Simulation summary

| Crystal | Space group | Case | Theory | Remark | Substitutional energy [eV] |
|---|---|---|---|---|---|
| Cr3Si-type Nb3Al | - | substitutional bismuth impurity at the niobium site (Bi_Nb), 1 in 24 | SevenNet-l3i5 (machine-learned potential) | - | 1.01 |
| RbH3O2 | Cc | P substituting for O (3-fold site), 1 in 12 | SevenNet-0 (machine-learned potential) | - | 4.38 |
| TaWMo2Se8 | P-6m2, hexagonal | substitutional hafnium impurity at the molybdenum site (Hf_Mo), 1 in 6 | MACE-MPA-0 (machine-learned potential) | doubtful: it includes the strain energy of another functional's geometry | -1.07 |
| OsOCl2 | Immm, orthorhombic | substitutional fluorine impurity at the oxygen site (F_O), 1 in 9 | DFT (r2SCAN) | doubtful: it includes the strain energy of another functional's geometry | -0.14 |
| Nb2WCo9 | P4/mmm | Ta substituting for Nb, 1 in 8 | SG4 | doubtful: it includes the strain energy of another functional's geometry | -0.25 |
| Hf4Bi2SbP | P-3m1, trigonal | substitutional gallium impurity at the antimony site (Ga_Sb), 1 in 4 | DFT (PBEsol) | doubtful | -0.06 |
| Al7P3As4 | R3m, rhombohedral | substitutional cadmium impurity at the aluminum site (Cd_Al) (site 2 of 7), 1 in 21 | PET-OMat-S (machine-learned potential) | - | 1.36 |
| Ga4NP2As | P-4m2, tetragonal | substitutional sulfur impurity at the phosphorus site (S_P), 1 in 8 | DFT (PBEsol) | - | -0.14 |
| Hg6S5Te | C2, monoclinic | substitutional chlorine impurity at the sulfur site (Cl_S) (site 3 of 3), 1 in 15 | rev-vdW-DF2 | doubtful | 0.14 |
| Ta3B2 | P4/mbm, tetragonal | substitutional vanadium impurity at the tantalum site (12-fold site), 1 in 18 | DFT (r2SCAN) | - | -0.23 |
| Pb5Cd2Se2Te5 | Cm, monoclinic | substitutional phosphorus impurity at the tellurium site (P_Te) (site 2 of 5), 1 in 15 | WC | doubtful: it includes the strain energy of another functional's geometry | 1.29 |
| Ge7C | Pm, monoclinic | substitutional gallium impurity at the germanium site (Ga_Ge) (site 3 of 7), 1 in 28 | hybrid DFT (HSE06) | - | 0.01 |